Calculated properties

With r2SCAN, we obtain for Ni substituting for Fe in FeRh4 (space group I4/mmm) (1 in 5) (remark: not the ground state) an energy of substitution of -0.15 eV.
Calculations on the Ga_{Al} defect (8-fold site) in HfMnIr2Co2Al2 (space group P-4m2, no. 115) (1 out of 8) with PBEsol yield an energy of substitution of 0.65 eV.
Calculations on Ge substituting for C (next to 3 Ta and 3 V) in Ta3V2C5 (space group C2/m) (1 in 15) with r2SCAN+SOC (remark: doubtful: it includes the strain energy of another functional's geometry) yield an energy of substitution of 3.07 eV.
With PBEsol, we obtain for the Ge_{C} defect in monoclinic Ag2CO3 (1 out of 6) an energy of substitution of 0.20 eV.